Calculated properties

compound & system & method & remark & result \\
\hline
a free-standing (101) film of 8 cation layers cut from polar orthorhombic (Pca21) Hf0.5Zr0.5O2 & polar axis c, Hf and Zr in alternate planes, with 1 × (O²⁻ added on the positive face and O²⁻ taken off on the negative face) per 37 Å² cell & one-shot HSE06 on r2SCAN+rVV10 orbitals and geometries & not checked against measurements; it may have no barrier to the lower form; only metastable; the k-mesh can miss a band edge & electron affinity of the P+ face measured from the bulk E_C 2.56 eV; E_vac − E_CBM(bulk) at the negative polar face 0.13 eV \\
a free-standing (101) film of 8 cation layers cut from polar orthorhombic (Pca21) HfO2 & polar axis c, with 1 × (O replaced by N on the positive face and H⁺ added on the negative face) per 36 Å² cell & HSE06 on r2SCAN+rVV10 geometries & not checked against measurements; sensitive to the arrangement of H; the k-mesh can miss a band edge & electron affinity of the P+ face measured from the bulk E_C 1.49 eV; E_vac − E_CBM(bulk) at the negative polar face 0.66 eV \\
free-standing slab model of the anatase (I41/amd) TiO2 (112) surface containing 6 cation layers & 29 Å² surface cell, 1 × (one O swapped for 2 F) on each of the top and bottom faces & r2SCAN+rVV10 & not checked against measurements; the k-mesh can miss a band edge & mean electron affinity χ of the two faces, referenced to the bulk conduction band minimum 6.24 eV \\
freestanding ZrO2 membrane with (110) faces and 6 cation layers, derived from the tetragonal P42/nmc polymorph & indexed in a 3.6 × 3.6 × 5.2 Å basis, double-sided H2O adsorption, 4 per side per 26 Å² cell & one-shot HSE06 on r2SCAN+rVV10 orbitals and geometries & not checked against measurements; some molecules are loosely bound and turn easily; sensitive to the arrangement of H; the k-mesh can miss a band edge & mean electron affinity χ of the two faces, referenced to the bulk conduction band minimum 1.63 eV \\
a free-standing (001) film of 6 cation layers cut from θ (C2/m) Al2O3 & indexed on a 11.8 × 2.9 × 5.6 Å cell, 2×1 cell, with 2 HCl taken up on each face per 34 Å² cell & one-shot HSE06 on r2SCAN+rVV10 orbitals and geometries & not checked against measurements; sensitive to the arrangement of H; the k-mesh can miss a band edge & mean electron affinity χ of the two faces, referenced to the bulk conduction band minimum 2.55 eV \\